First-principles data

- mono-H-terminated Si(111), one H per top-layer Si, etch step (*Si)GeH(OH)2 → *SiH + Ge(OH)2(g) (Ge(OH)2 leaving), cell area 1.15 nm²: HSE06-D3(BJ)//r²SCAN+rVV10 (remark: r2SCAN+rVV10 missed its lab check on barriers) activation barrier 1.79 eV, reverse barrier (from the adsorbed products) 1.22 eV
- α-quartz SiO2(10-10) with 7.6 vicinal silanols per nm², etch step (*O)3SiF + HF(g) + H2O(g) → (*O)2SiF2 + *OH + H2O(g) (HF breaking the Si-O back bond, with H2O as the proton's relay), cell area 1.31 nm²: rev-vdW-DF2//r²SCAN+rVV10 (remark: r2SCAN+rVV10 missed its lab check on barriers; a higher saddle may lie on the way; a lower path may exist; the reference surface relaxed to a lower form) activation barrier (from the adsorbed state) 1.77 eV, transition-state energy (relative to the separated reactants) 0.41 eV, reverse barrier (from the adsorbed products) 0.68 eV
- clean Si(001)-2×1, reaction Si2H6(g) → Si2H5* + H* (dissociative adsorption; Si2H5 goes to the Ge atom and H to the Si atom) at the two atoms of one dimer (bare Si and bare Ge), 2.36 nm² cell: HSE06-D3(BJ)//r²SCAN+rVV10 (remark: r2SCAN+rVV10 missed its lab check on barriers) activation barrier (from the adsorbed state) 0.40 eV, transition-state energy (relative to the separated reactants) -0.48 eV, reverse barrier 1.90 eV, overall barrier (largest rise from any state to a later one) 0.40 eV